tetragonal GaHg2Y3 (No. 123), on the lattice of Y3Au2Ga by HSE06 => computed bandgap energy 0.00 eV
BaHfP2O8 (P-3m1), -0.75% biaxial strain in the (0001) plane by r²SCAN => a-axis length 5.224 angstrom, unit-cell parameter c 7.562 angstrom, density 4.700 g/cm3, nearest-neighbor distance averaged over all atoms 1.687 angstrom, shortest center-to-vertex distance in the P coordination polyhedron 1.505 angstrom, longest P bond length in the first coordination shell 1.539 angstrom